| formula | space group | method | N(E) within ~0.4 eV of E_F [states/eV per atom] |
|---|---|---|---|
| Rh2La | P63/mmc | MS-B86bl | 0.699 |